First-principles data

- tetragonal (P4mm) PbTiO$_{3}$(001) sandwiched between SrO-terminated SrRuO$_{3}$(001) electrodes under short-circuit conditions, abrupt interfaces, cubic-phase perovskite SrRuO$_{3}$ strained to match a single-domain, TiO$_{2}$-terminated film of 17 cation planes: RPBE on r²SCAN+rVV10 geometries (remark: the same calculation in HSE06 missed its lab check; sensitive to spin; carriers spilled into the film in r2SCAN+rVV10, so barriers and fields reflect a pinned band edge, not the interface) electron barrier (interface that the polarization points away from) 1.20 eV, electron barrier (interface that the polarization points toward) -0.12 eV, hole barrier (interface that the polarization points away from) 0.47 eV, hole barrier (interface that the polarization points toward) 1.78 eV
- SiH2(NHtBu)2 adsorbed on Mo(110), with half a layer of O in threefold hollows (2×1), coverage 0.55 per nm², reacted: split into SiC8H21N2 (on O) and H (on Mo), 1 Si-H bond opened: r²SCAN+rVV10 (remark: not checked against measurements; other products may be lower) reactive adsorption energy from the gas (negative if exothermic) -2.53 eV
- loss of Si$_{2}$H$_{5}$ from Si$_{2}$H$_{5}$(NiPr$_{2}$) to give NiPr$_{2}$ in the gas phase, parent molecule: (diisopropylamino)disilane: r²SCAN-D4//ωB97X-D3(BJ) (remark: not checked against measurements) bond dissociation energy at 0 K 3.25 eV
- AlCl3 on unpassivated, bare Ni(111), coverage 1.20 per nm², reacted: split into AlCl2 (on Ni) and Cl (on Ni), 1 Al-Cl bond opened: vdW-DF2 (remark: the same calculation in r2SCAN+rVV10 missed its lab check; counts from the monomer, though the vapour can be largely dimers; other products may be lower) reactive adsorption energy from the gas (negative if exothermic) -1.10 eV
- a-In–Ga–Zn–O with cation ratio In:Ga:Zn = 10:1:1, O atom (neighbours In at 2.04 Å (which has 4 O), In at 2.07 Å (5 O), In at 2.15 Å (5 O); 2.58 Å from the defect) at an O vacancy holding one H (charge +1; as H on metal; the missing O was bonded to 3 In; nearest metals In at 2.0 Å, In at 2.3 Å, In at 2.4 Å, In at 3.1 Å and In at 3.6 Å): r²SCAN ΔSCF (remark: not checked against measurements; a learned potential made the glass; without the cell's charged background, about 0.2 eV higher per unit of positive charge) core-level O 1s binding-energy shift (relative to its element's mean in the defect-free film) 0.47 eV
- SiMe3Cl adsorbed on hydroxylated monoclinic HfO2(001), with 7.6 bridging OH per nm², associative (non-dissociative) adsorption at 0.95 nm⁻²: r²SCAN+rVV10 (remark: not checked against measurements; at best metastable, as a reacted form is lower in r2SCAN+rVV10) adsorption energy (negative if bound) -0.66 eV
- free-standing (001) slab of polar orthorhombic (Pca21) ZrO$_{2}$ with 6 cation layers, polar axis: c, cell area: 27 Å², adsorbed H$_{2}$O: 1 per face, H⁺ moved from positive to negative face: 1: one-shot HSE06 on r²SCAN+rVV10 orbitals and geometries (remark: this method missed its lab check; sensitive to the arrangement of H; the k-mesh can miss a band edge) ionisation energy (from the bulk band edge, polarization's positive face) 7.54 eV, ionisation energy (from the bulk band edge, polarization's negative face) 6.56 eV
- Sn(NMe2)4 adsorbed on TiN(111), with a full layer of O in the places of the next N, and H on one O in three, associative (non-dissociative) adsorption at 1.08 nm⁻²: r²SCAN+rVV10 (remark: not checked against measurements; an idealized termination; at best metastable, as a reacted form is lower in r2SCAN+rVV10) adsorption energy (negative if bound) -0.85 eV
- (001)-oriented silicon strained −1.5% in plane, with its 2×1 surface capped by hydrogen, neutral Sn atom on Si's site, simulation cell of area 2.29 nm²: HSE06-D3(BJ)//r²SCAN+rVV10 (remark: its k-points omit Γ, so the gap may be too wide) calculated gap of the thin slab with its surface states (with Sn in the sixth atomic layer) 1.69 eV, highest occupied level of the slab (with Sn in the sixth atomic layer, relative to vacuum) -5.20 eV, lowest unoccupied level of the slab (with Sn in the sixth atomic layer, relative to vacuum) -3.52 eV, calculated gap of the thin slab with its surface states (with Sn in the ninth atomic layer) 1.68 eV, highest occupied level of the slab (with Sn in the ninth atomic layer, relative to vacuum) -5.20 eV, lowest unoccupied level of the slab (with Sn in the ninth atomic layer, relative to vacuum) -3.52 eV
- SiH2Cl2 adsorbed on bare θ-TaN(0001), ending in Ta, coverage 1.12 per nm², intact: rev-vdW-DF2 (remark: the same calculation in r2SCAN+rVV10 missed its lab check; the surface is metastable, as it has a lower form; at best metastable, as a reacted form is lower in r2SCAN+rVV10) adsorption energy (negative if bound) -3.04 eV
- the reaction NH* + O* → OH* + N* on Si-terminated CoSi2(111) precovered with 5.4 SiCl per nm², 1.12 nm² cell: harmonic transition-state theory on r²SCAN+rVV10//rev-vdW-DF2 (remark: the same calculation in rev-vdW-DF2 missed its lab check on clean surfaces' barriers; a lower minimum lies just before the saddle; only an estimate, as no saddle converged) log10 of the forward rate constant in s⁻¹ (200 °C, per site at unit coverages) 5.7, log10 of the forward rate constant in s⁻¹ (300 °C, per site at unit coverages) 7.3, log10 of the forward rate constant in s⁻¹ (400 °C, per site at unit coverages) 8.4
- indium phosphide (space group F$\bar{4}$3m, #216), non-dissociated screw dislocation, Burgers vector 1/2⟨110⟩, line along ⟨110⟩, core structure: shuffle set, in the middle of a six-membered ring, dipole array with cores 20 Å apart: HSE06 on r²SCAN geometries (remark: this method missed its lab check) highest filled level above the bulk valence band (with a bulk gap of 1.36 eV) 0.16 eV, lowest empty level above the bulk valence band (with a bulk gap of 1.36 eV) 1.15 eV
- Si$_{3}$Ge in the P-4m2 structure with 1.56% substitution of Ge by As (1.9×10²⁰ cm⁻³), neutral dopants periodically arranged in the ordered alloy, cell fixed to the undoped r2SCAN one, site point group -42m: DFT (r2SCAN) (remark: not checked against measurements) mean nearest-neighbor distance of As 2.430 Å, displacement of As from the lattice site 0.00 Å, mean nearest-neighbor distance of the replaced atom in the undoped host 2.396 Å
- gas-phase dissociative ionization e⁻ + AlCl(NMe3) → Al(NMe3) + Cl⁺ + 2 e⁻: B2GP-PLYP-D3(BJ)//ωB97X-D3(BJ) (remark: not checked against measurements) thermochemical threshold energy at 0 K 18.03 eV
- bare Rh(111) slab, surface Rh atom (bonded to 9 Rh, and to S of the adsorbate; 0.1 Å above the adsorbate-free surface's top heavy atom; one of 3 alike) beside reacted COS (split into CO (on Rh) and S (on Rh)), 1.01 nm⁻² coverage: r²SCAN+rVV10 (remark: other products may be lower) shortest bond length Rh-Rh 2.64 Å, longest bond length Rh-Rh 2.75 Å, bond length Rh-S (to the adsorbate) 2.24 Å
- gaseous Si(CH3)3(N(CH3)2), partial pressure 10 Pa in 100 Pa of N$_{2}$: unimolecular rate theory on CCSD(T)//PBE0-D3(BJ) (remark: the same calculation in ωB97M-V missed its lab check on main-group rates; faster routes may be missing) log10 of an upper bound on the total one-step unimolecular decomposition rate in s⁻¹ (100 °C) -29.4, log10 of an upper bound on the total one-step unimolecular decomposition rate in s⁻¹ (200 °C) -19.0, log10 of an upper bound on the total one-step unimolecular decomposition rate in s⁻¹ (300 °C) -12.3, log10 of an upper bound on the total one-step unimolecular decomposition rate in s⁻¹ (400 °C) -7.5, temperature at which an upper bound on the total one-step unimolecular decomposition rate reaches 0.01 s⁻¹ 570 °C
- C on S's site beside a vacancy of S in the same plane in free-standing monolayer 2H-MoS2: r²SCAN+rVV10 (remark: such values missed their lab check) transition level above valence band (+1/0) -0.21 eV, transition level below conduction band (+1/0) 1.98 eV, transition level relative to the vacuum level (+1/0) -6.37 eV, transition level above valence band (0/-1) 1.11 eV, transition level below conduction band (0/-1) 0.66 eV, transition level relative to the vacuum level (0/-1) -5.05 eV
- gas-phase reaction Bi(NEt2)3 → Bi(NHEt)(NEt2)2 + C2H4: transition-state theory on PBE0-D3(BJ) (remark: not checked against measurements) log10 of the high-pressure rate constant in s⁻¹ (200 °C) -13.8, log10 of the high-pressure rate constant in s⁻¹ (300 °C) -9.1, log10 of the high-pressure rate constant in s⁻¹ (400 °C) -5.7
- silicon (space group Fd$\bar{3}$m, #227), In substituting for Si at the (111) coherent twin boundary, defect charge 0, associated charge carrier included, high-doping limit: r²SCAN (VASP) relaxation volume (far from the fault) 11.4 Å³
- rock-salt MgO with 4 Be for Mg in 16 formula units, one quasi-random cell, (111) film at +2% biaxial strain, space group P1, pseudocubic axes a ≤ b ≤ c: DFT (LDA) (remark: the same calculation in r2SCAN+rVV10 missed its lab check; for one orientation of the dopants; r2SCAN+rVV10 missed a lab check of how strain shifts anatase's soft mode) soft-mode frequency along a 382 cm-1, soft-mode frequency along b 384 cm-1, soft-mode frequency along c 433 cm-1, soft-mode share of the ionic permittivity along a 0.13, soft-mode share of the ionic permittivity along b 0.08, soft-mode share of the ionic permittivity along c 0.11
- clean RuAl(110), surface Ru atom (bonded to 6 Al and 4 Ru, and to Cl of the adsorbate; 0.1 Å above the adsorbate-free surface's top heavy atom; one of 2 alike) beside intact adsorbed SOCl2, 1.00 nm⁻² coverage: r²SCAN ΔSCF on r²SCAN+rVV10 geometries (remark: its lab check passed, but had no case like this; partly dissociated, with a bond stretched by over 18%; its calibration, in a metal, may not carry over; at best metastable, as a reacted form is lower) core-level Ru 3d5/2 binding energy (from the Fermi level, calibrated to one measured line) 278.76 eV
- a-In–Ga–Zn–O with cation ratio In:Ga:Zn = 2:1:1, O atom (bonded to 4 In; 2.61 Å from the defect) at an O vacancy holding one H (charge -1; as H on metal; the missing O was bonded to 3 In and 1 Ga; nearest metals In at 1.8 Å, In at 2.4 Å, Ga at 2.6 Å, In at 3.5 Å and In at 3.6 Å): LAK on r²SCAN geometries (remark: such values missed their lab check; a learned potential made the glass; it may ionize in a larger cell; metals trap two of the electrons, and in HSE06 such forms are almost never as stable as charge +1; includes a lasting rearrangement of the glass) quadrupole coupling C_Q of ¹⁷O 2.63 MHz
- Si–N bond cleavage by aqueous NH$_{2}$O⁻ in the silicon nitride cluster model Si(NH$_{2}$)$_{3}$-N(SiH$_{3}$)$_{2}$, extra explicit waters: 3, etchant: 1 M, mechanism: associative: PBE0-D3(BJ)/SMD//B3LYP-D4 (remark: this method missed its lab check) Gibbs energy of the reactant complex relative to the separated reactants (25 °C) 16.9 kJ/mol, Gibbs energy of the first transition state relative to the separated reactants (Si-O forms, 25 °C) 92.1 kJ/mol, Gibbs energy of the intermediate relative to the separated reactants (adduct, 25 °C) 33.8 kJ/mol, Gibbs energy of the second transition state relative to the separated reactants (Si-N breaks, 25 °C) 61.1 kJ/mol, Gibbs energy of the product complex relative to the separated reactants (25 °C) 7.1 kJ/mol
- hydroxylated α-cristobalite SiO$_{2}$(101) with 4.9 single silanols per nm², etch step (*O)3Si(OH) + HI(g) → (*O)3SiI + H2O(g) (HI replacing OH), cell area 1.63 nm²: r²SCAN+rVV10 (remark: this method missed its lab check on barriers) activation barrier (from the adsorbed state) 0.94 eV, transition-state energy (relative to the separated reactants) 0.64 eV, reverse barrier (from the adsorbed products) 0.75 eV